formula; functional; remark; bond dissociation enthalpy at 298 K [kJ/mol]
the gas-phase reaction FeCl2 → FeCl + Cl; CCSD(T)//PBE0-D3(BJ); "a ground state's spin is unsure; a large T1 diagnostic"; 489.7